First-principles data

According to r²SCAN+D3(BJ), orthorhombic Sb2Se3 [Pnma, no. 62] ((100) biaxial strain, ε = -2%) has an energy relative to the unstrained cell of 5.268 meV/atom and a mean in-plane stress, positive in tension of -1.540 GPa.
At the CAM-B3LYP+SOC level, Ga3AlP2Sb2 [R3m] (+2.4% uniaxial strain along [11-20], other dimensions held) shows an energy relative to the unstrained cell of 6.015 meV/atom and a uniaxial stress, positive in tension of 3.177 GPa.
According to MACE-MPA-0 (machine-learned potential), wurtzite ZnTe [P63mc, no. 186] (+4.5% uniaxial strain parallel to [0001]) has an energy relative to the unstrained cell of 13.34 meV/atom and a uniaxial stress, positive in tension of 3.099 GPa.
According to DFT (LDA), Pb2Cu2ScCa [P-3m1, no. 164] (+1.5% biaxial strain in (0001), no Poisson relaxation) (remark: doubtful) has an energy relative to the unstrained cell of 5.282 meV/atom.